PET-MAD-S 1.6 (machine-learned potential) predicts that monoclinic Ga2Se2S3 (Cm) (remark: doubtful: the cell and its end members may not have kept one structure) has a mixing enthalpy with respect to I4/m Ga2Se5 and I4/m Ga2S5 of -56.72 meV/atom.